Simulation summary

According to r2SCAN+rVV10, tetragonal CdSb$_{4}$Sn$_{2}$Zn (No. 82) (for T = 300 K) has a cubic anharmonic force as a percentage of the harmonic force at classical thermal displacements of 19, a percentage contribution of four-phonon processes to the scattering of heat-carrying phonons of 19 and a coherence contribution to lattice thermal conductivity in percent of 1.
At the r²SCAN level, LiBa2ReN4 (P21/m) (at 300 K) shows a lattice thermal conductivity of 3.1 W/m·K, a lattice contribution to thermal conductivity in the isotopically pure limit of 3.1 W/m·K, a lattice thermal conductivity at a crystallite size of 100 nm of 2.2 W/m·K, a lattice component of thermal diffusivity of 1.6 mm²/s, a volumetric heat capacity at constant volume of 1.86 MJ/(m³ K) and a heat-capacity-weighted anharmonic linewidth-to-frequency ratio in percent of 1.8.
According to r2SCAN+U, rhombohedral CoF$_{6}$Zn (No. 148) has a one-dimensional r.m.s. amplitude of vibration of zinc atoms at 298 K of 0.090 angstrom, a one-dimensional r.m.s. amplitude of vibration of cobalt atoms at 298 K of 0.076 angstrom and a one-dimensional r.m.s. amplitude of vibration of fluorine atoms at 298 K of 0.108 angstrom.
At the r2SCAN + spin-orbit coupling level, holes in tetragonal CdCu$_{2}$Se$_{4}$Si (No. 121) (remark: The undoped crystal's own electrons and holes change the coefficient by 10 μV/K or more up to 10¹⁹ per cm³ at 900 K, and the second set's often at heavier doping and lower temperature too. Those values hang on the gap, and on giving electrons and holes the same relaxation time. r2SCAN usually makes a gap too narrow. HSE06 gives these bands a gap of 1.45 eV) shows a peak τ-scaled power factor σS²/τ at room temperature under the constraint abs(S) ≥ 100 μV K⁻¹ of 17 ×10¹⁰ W/(m K² s).